h-BN [P6₃/mmc, hexagonal], point defect V_N, M_tot = 0 μ_B at q = +1, M_tot = 1 μ_B at q = 0 by HISS (remark: such values missed their lab check) -> vertical emission energy for radiative electron capture at charge state +1 1.68 eV, vertical photoionisation energy for electron release from charge state 0 3.50 eV, classical (Franck-Condon) emission energy for radiative hole capture at charge 0 2.76 eV, vertical hole photoionization energy of the defect in charge state +1 4.58 eV